orthorhombic BaCoO$_{3}$ (barium cobaltite) (Cmcm), (100)-oriented surface, 11.4 Å thick by hybrid DFT (HSE06) → computed E$_{gap}$ 1.90 eV
hexagonal PtNi$_{2}$Cu$_{3}$(11-20) (P-6m2), 3.9 Å thick by PBEsol+DMFT → computed E$_{gap}$ 0.00 eV
monoclinic Pd$_{5}$Ag$_{2}$CuAuSn$_{3}$ (Cm) by hybrid DFT (HSE06) → computed E$_{gap}$ 0.00 eV
monoclinic In$_{2}$TaNbO$_{8}$ (C2) by hybrid DFT (HSE06) → computed E$_{gap}$ 4.78 eV
Fe$_{3}$PtNi$_{2}$, (110)-oriented film, film thickness ~7 Å, plane indexed on the ordered lattice by hybrid DFT (HSE06) → computed E$_{gap}$ 0.00 eV
monoclinic TiMn$_{2}$S$_{6}$ (C2/m) by rVV10 → computed E$_{gap}$ 0.00 eV
orthorhombic Ag$_{3}$PSe$_{4}$(100) (Pmn2$_{1}$), 15.7 Å thick by DFT (LDA) → computed E$_{gap}$ 0.70 eV
trigonal InSnCrF$_{6}$ (P3) by HSEsol → computed E$_{gap}$ 3.57 eV
tetragonal Ti$_{2}$VCN$_{2}$(001) (I4/mmm), 12.7 Å thick by DFT (r2SCAN) → computed E$_{gap}$ 0.00 eV
cubic RhInBi(110) (F-43m), 6.8 Å thick by hybrid DFT (HSE06) → computed E$_{gap}$ 0.00 eV
SrRbCl₂Br (P4/mbm, #127), (100) face, 3.8 Å thick film by sX-LDA → computed E$_{gap}$ 4.76 eV
orthorhombic BiNO$_{4}$ (Aem2) by HSE06+D3 → computed E$_{gap}$ 4.33 eV
CaCuBi (Pnma), (010) surface, 9.2 Å film by PBEsol+D3(BJ) → computed E$_{gap}$ 0.00 eV
tetragonal YAuCuSi$_{2}$(100) (I-4m2), 6.1 Å thick by DFT-PBEsol → computed E$_{gap}$ 0.00 eV
monoclinic Cs$_{2}$Rb$_{2}$Ag$_{2}$PAs (Pm) by hybrid DFT (HSE06) → computed E$_{gap}$ 1.74 eV
trigonal SrSn$_{2}$Te$_{3}$(11-20) (P-3m1), 9.0 Å thick by hybrid DFT (HSE06) → computed E$_{gap}$ 1.68 eV